We ran HSE06 on r2SCAN geometries on a Ga atom (neighbours O at 1.87, 1.91 and 1.96 Å; nearest metal Ga at 2.89 Å; 1.64 Å from the defect) with the most spin in its sphere at an O vacancy with one H 2.4 Å away (charge 0; as H on metal; the missing O was bonded to 3 In and 1 Ga; the metals nearest to the vacant site are Ga at 1.6 Å, In at 2.3 Å, In at 2.5 Å, In at 3.6 Å and Ga at 3.8 Å) in amorphous 3:1:1 indium-gallium-zinc oxide (remark: a learned potential made the glass; it may ionize in a larger cell; this form is never the stable one in HSE06) and found that its local s spin magnetization inside the PAW sphere is 0.184 electrons, its p-orbital spin population in the atom's PAW sphere is 0.089 electrons and its local d spin magnetization in the PAW sphere is 0.010 electrons.